Calculations on rhombohedral LiCaCo(OH)6 in R3, #146 with r2SCAN+rVV10 yield a net magnetic moment μ of 0.00 μB per atom.